Calculated properties

At the rev-vdW-DF2 level, SiH3 adsorbed on Ir(211) precovered with 14.6 F per nm² (1.09 nm² cell) (remark: the layer has a lower arrangement that the search missed) shows a Bader charge on the adsorbate (net) of 0.94 e, a change in surface work function after adsorption of -0.75 eV and an upper end of the adsorbate's harmonic vibrational spectrum of 2245 cm-1. According to HSE06 ΔSCF on r2SCAN geometries, an In atom (neighbours O at 2.05, 2.11, 2.17, 2.25, 2.27 and 2.55 Å; nearest metal Zn at 3.14 Å; 2.74 Å from the defect) at interstitial H (charge +1; as a hydroxyl; nearest metals Zn at 2.4 Å, In at 2.6 Å, In at 2.7 Å, Zn at 2.9 Å and Zn at 3.0 Å) in amorphous In-Ga-Zn-O (In:Ga:Zn = 1:1:2) (remark: not checked against measurements; a learned potential made the glass; without the cell's charged background, about 0.2 eV higher per unit of positive charge) has an In 3d core-level binding energy shift relative to the In average in the defect-free film of 0.43 eV. At the RPBE on r2SCAN geometries level, manganese diffusion by exchange with a vacancy in IrSi [Pnma, #62] (on Ir's site, paired with a vacancy of Ir, axes b < a < c, rich limits set by the pure elements or spontaneous vacancies, ignoring other compounds) (remark: the same calculation in r2SCAN missed its lab check; diffusion in real samples may be far faster) shows a Q with thermal equilibrium vacancies (Ir-rich limit) of 4.06 eV and a Q with thermal equilibrium vacancies (Si-rich limit) of 2.74 eV. At the DD-PBE0 on HSE06 geometries level, a pair made of magnesium replacing hafnium and silicon replacing hafnium in monoclinic HfO2 (charge -1, spin 1/2, about C1 symmetry, nucleus: Mg with 6 O at 2.06 to 2.30 Å, part of the defect, 3.1 Å from the atom with the most spin) (remark: this charge is never the stable one) shows a ²⁵Mg quadrupolar coupling constant C_Q of 8.81 MHz and a net spin within the atom's Voronoi cell of 0.001 electrons. According to harmonic transition-state theory on r2SCAN+rVV10//rev-vdW-DF2, the decomposition of chemisorbed or physisorbed SiCl3CH3 to surface-bound SiCl2CH3 and Cl on Si/Ti-terminated Ti5Si3(0001) (remark: the same calculation in rev-vdW-DF2 missed its lab check on barriers; run without spin, with rev-vdW-DF2's change with spin added; the program warned about an electronic state; no saddle was found on the path) has a log10 of the reverse rate coefficient in s⁻¹ per surface site at 300 °C, for unit coverages of the reacting species of -17.0 and a log10 of the reaction probability per incident gas molecule at 300 °C of 0.0. At the r2SCAN meta-GGA level, N on S's site next to Ti on Mo's site in 2H-MoS2 [P63/mmc] (2H polytype, at the measured lattice, charge -1, Cs symmetry, local vibrational mode: the 3rd highest of 5) shows a KE(defect N)/KE(mode) of 0.91, a mode KE fraction on one Mo (1.99 Å from defect N) of 0.03, a mode KE fraction on one Mo (1.98 Å from defect N) of 0.02 and an inclination to the c axis of the motion of the nitrogen atom in the defect of 89 °. According to PBE0-D3(BJ)/SMD//B3LYP-D4 with no outer waters, the aqueous conversion of [Zr(C7H4O3)(H2O)6]²⁺ (square antiprismatic, singlet, ligand bound by 1 carboxyl O and 1 phenolic O) to [Zr(C7H5O3)(OH)(H2O)5]²⁺ (dodecahedral, singlet, ligand bound by 2 carboxyl O, protonated at phenolic O) (balanced by liquid water; ligand, in any protonation state: salicylate) (remark: not checked against measurements) has a standard Gibbs energy change (ΔG°, 25 °C) of 7.0 kJ mol⁻¹. At the HSE06 hybrid DFT level, a pair made of hafnium replacing aluminum and a hydrogen interstitial defect in alpha-Al2O3 (charge +1, spin 1/2, about C1 symmetry, nucleus: O with 1 H at 1.78 Å and 4 Al at 1.89 to 2.01 Å, 1.78 Å from the atom with the most spin) (remark: this charge is never the stable one) shows an isotropic part of the ¹⁷O hyperfine tensor of -56.9 MHz, a ¹⁷O dipolar hyperfine coupling T (A∥ = a_iso + 2T) of -18.9 MHz, a ¹⁷O quadrupolar coupling constant C_Q of 1.61 MHz, a quadrupolar asymmetry parameter η_Q of 0.36, a net spin within the atom's Voronoi cell of 0.107 electrons and a site-projected net spin of s character (PAW sphere) of 0.007 electrons. At the r2SCAN meta-GGA level, a pair made of nitrogen replacing oxygen and a lithium interstitial defect in low quartz (SiO2) (net spin 1 μB at charge -1 and 0 μB at charge -2, in a metastable form at charge -2) (remark: one charge is never the lowest (negative U); the pair isn't bound at some charges; this method missed its lab check) shows a charge-state transition level (−2/−1) referenced to the VBM of 6.34 eV and a charge-state transition level (−2/−1) under the CBM of 0.27 eV. According to GGA-PBEsol, the band of the Si-H stretch of SiH bonded to C and two Cl (one mode per cell) at the reacting site after the step SiH2Cl2(g) → SiHCl2* + H* (at the two atoms of one dimer (bare Si and bare C)) on bare Si(001) slab with the (2×1) reconstruction (2.4 nm² cell) (remark: not checked against measurements; the product may have lower forms) has an IR intensity per cell with the field normal to the surface of 0.2 km/mol. According to r2SCAN on HSE06 geometries, a pair made of substitutional boron and substitutional beryllium in cubic diamond (C) (charge 0, spin 1/2, about Cs symmetry) (remark: probably depends on the cell's size) has an integrated spin density summed over all B sites of 0.00 electrons, an integrated spin density summed over all Be sites of 0.07 electrons and an integrated spin density summed over all C sites of 0.93 electrons. At the RPBE//r2SCAN+rVV10 level, the etch step (*Ge)2(*GeH)Ge(SH) + H2O(g) + H2O(g) → (*Ge)2Ge(OH)(SH) + *GeH2 + H2O(g) (H2O breaking the Ge-Ge dimer bond, with a second H2O as the proton's relay) on Ge(100)-(2×1), with one SH and one H on each dimer, and every SH on the same side of the row (at a site where one Ge atom starts bonded to S at 2.26, Ge at 2.45, Ge at 2.46, Ge at 2.50 Å, 1.28 nm² cell) (remark: not checked against measurements) shows a co-adsorption energy of both molecules before reaction (negative if bound) of -0.18 eV, a reaction energy from the separated reactants to the separated products of 0.67 eV, a reaction energy from the separated reactants to the adsorbed products, before desorption of 0.74 eV and an energy to desorb the gaseous product of -0.07 eV. At the HSE06-D3(BJ) on r2SCAN+rVV10 geometries level, one C atom on free-standing monolayer 1H-WS2 lacking two S atoms, one from each face and as near each other as possible (remark: r2SCAN+rVV10 missed the one such barrier measured; bonds of the sheet break open; only between two bound sites, not for getting free; leaving the opening costs more; partly strain, at r2SCAN+rVV10's lattice constant) shows a barrier to cross the sheet from the site where it first adsorbs of 0.49 eV. According to PBEsol on rescaled r2SCAN geometries, decohesion at a (111) layer of bismuth atoms substituting for copper in Cu [Fm-3m, #225] (9.04 Bi per nm² or 1 per 2 primitive cells of the plane, neutral cell, cut between atomic planes 2.06 Å apart) (remark: not checked against measurements; the guests by themselves already part the crystal) has a relaxed cleavage energy (sum over both faces) of 1.118 J m⁻². According to HISS, a pair made of a missing silicon atom and a hydrogen interstitial defect in 4H-SiC (on the hexagonal site of Si, net spin 2 μB at charge -1 and 1 μB at charge -2, in a metastable form at charge -2) (remark: the spin is unsure; the carrier changes its orbital on the way; from an extrapolated curve; such barriers missed their lab check, and real ones can be far lower) has a classical electron capture barrier at charge -1 from the configuration coordinate diagram of 0.06 eV. At the r2SCAN+rVV10 level, the ligand transfer F* + Sn(acac)2 → acac* + SnF(acac), which hands acac to a top Y atom (originally bonded to 8 F) on YF3(010) slab (1.66 nm² cell) shows a zero-point correction to the activation barrier (from an intermediate) of -0.01 eV, a zero-point contribution to the energy of the transition state above the separated reactants of -0.02 eV, a zero-point energy correction to the pre-reaction adsorption energy of -0.01 eV and a zero-point vibrational energy correction to the overall reaction energy, separated reactants to separated products of -0.01 eV. At the r2SCAN with a full core hole level, an O atom (neighbours Ga at 1.80 Å (which has 4 O), Zn at 2.02 Å (4 O), Zn at 2.02 Å (5 O)) in a-Ga-Zn-O (cation ratio Ga:Zn = 1:2) (defect-free, quenched sample 2, 1 eV broadening, energy scale calibrated to ZnO's measured peak) (remark: such values missed their lab check; a learned potential made the glass) shows an onset energy of the oxygen K-edge NEXAFS spectrum at the 0.25 Mb level of 532.05 eV, a centre of gravity of the oxygen K-edge X-ray absorption spectrum over 528–548 eV of 538.38 eV, an O K-edge XANES peak energy (peak 1 of 3) of 534.2 eV, an energy of the 2nd of 3 maxima in the oxygen K-edge X-ray absorption spectrum of 537.2 eV and an O K-edge XANES peak position (peak 3 of 3) of 544.7 eV. According to LAK on r2SCAN geometries, an O atom (bonded to 2 In and 1 Ga at 1.83 to 2.19 Å) in amorphous In-Ga-Zn-O (In:Ga:Zn = 2:3:1) (defect-free, quenched sample 3) (remark: such values missed their lab check; a learned potential made the glass) has a ¹⁷O NMR quadrupolar coupling parameter C_Q of -2.06 MHz. According to r2SCAN ΔSCF on r2SCAN+rVV10 geometries, a surface Zr atom (bonded to 6 O and H, and to C of the adsorbate; 1.3 Å below the adsorbate-free surface's top heavy atom) beside intact adsorbed ZnEt2 on hydroxylated (-111) face of monoclinic-phase ZrO2 bearing 4.5 bridging OH groups per square nanometer (coverage 0.75 per nm²) (remark: its lab check passed, but had no case like this; its calibration, in a metal, may not carry over; a bond of the surface opens; less sure for a transition metal in a compound) has a Zr 3d5/2 BE (vs. E_vac of the adsorbate-free surface, one-point calibration to experiment) of 186.28 eV. According to G0W0@ωB97X-D3(BJ)//ωB97X-D3(BJ), gaseous Ru(MeCp)(dmpd) (name: (2,4-dimethylpentadienyl)(methylcyclopentadienyl)ruthenium) (remark: not checked against measurements) has a binding energy of occupied level 1, counted from the highest, with levels of like energy grouped of 7.2 eV, a binding energy of occupied level 2, counted from the highest, with levels of like energy grouped of 7.2 eV, a binding energy of occupied level 3, counted from the highest, with levels of like energy grouped of 8.0 eV, a binding energy of occupied level 4, counted from the highest, with levels of like energy grouped of 8.1 eV, a binding energy of occupied level 5, counted from the highest, with levels of like energy grouped of 8.3 eV and a binding energy of occupied level 6, counted from the highest, with levels of like energy grouped of 9.6 eV. According to LAK on r2SCAN geometries, an O atom (neighbours Ga at 1.79 Å (which has 3 O), Ga at 1.84 Å (5 O), Ga at 2.22 Å (5 O); 4.27 Å from the defect) at an O vacancy holding one H (charge 0; as H on metal; the missing O was bonded to 4 Ga; nearest metals Ga at 1.9 Å, Ga at 2.1 Å, Ga at 2.5 Å, Ga at 2.5 Å and Ga at 2.6 Å) in amorphous In-Ga oxide (In:Ga = 1:5) (remark: not checked against measurements; a learned potential made the glass; it may ionize in a larger cell; this form is never the stable one in HSE06) has a one-third of the trace of the ¹⁷O hyperfine tensor of -79.9 MHz, a smallest-magnitude principal value of the ¹⁷O hyperfine tensor of -69.9 MHz, an intermediate-magnitude ¹⁷O A-tensor principal component of -70.3 MHz and a largest-magnitude principal value of the ¹⁷O hyperfine tensor of -99.4 MHz. At the GGA-PBEsol level, Bi diffusion along the Σ5 (310)[001] symmetric tilt grain boundary in fcc Rh (remark: the same calculation in r2SCAN missed its lab check) shows a Q ∥ [001] (incl. any defect formation) of 2.38 eV and a Q ∥ [1-30] (incl. any defect formation) of 2.51 eV. At the BEEF-vdW on rev-vdW-DF2 geometries level, an ordered monolayer of the carboxylic acid C7HF5O2 (R-COOH → RCOO* + ½ H2, R = pentafluorophenyl) on bare Ni(111) surface (3.85 molecules per nm², 2 per cell) (remark: this kind of calculation missed its lab check; such changes were mostly too negative) shows a ΔΦ of 0.29 eV. At the LAK on r2SCAN geometries level, a Ga atom (bonded to 5 O at 1.90 to 1.96 Å) in a-Ga-Zn-O (cation ratio Ga:Zn = 5:1) (defect-free, quenched sample 8) (remark: such values missed their lab check; a learned potential made the glass) shows a C_Q (e²qQ/h) of ⁷¹Ga of 20.6 MHz.